{"compound": "PtPd2Te6", "space_group": "R-3", "system": "(11-20) surface, 10.5 Å slab", "method": "HSE06", "mean density of states in a window of roughly ±0.2 eV centred on EF [states/eV per atom]": 0.272}
{"compound": "Co2Ge3O8", "space_group": "C2/m", "method": "LDA", "largest atomic spin magnetic moment [μB]": 2.635}
{"compound": "Rh2Cu5", "space_group": "C2/c", "system": "(110) surface, 8.3 Å slab", "method": "HSE06", "remark": "doubtful: it includes the strain energy of another functional's geometry", "surface energy [J/m^2]": 1.77}
{"compound": "Rb2RuI6", "space_group": "Fm-3m", "method": "PBEsol+SOC", "total magnetic moment per atom [μB/atom]": 0.20}